- ordered Mg0.5Cd0.5O (No. 123): HSE (remark: doubtful: it includes the strain energy of another functional's geometry) ΔE_mix vs. Fm-3m CdO and Fm-3m MgO 157.4 meV/atom